Calculated properties

Task: estimate the PBEsol result for Ir₃Cu (P6̄m2).
Answer: mean atomic volume 14 Å³/atom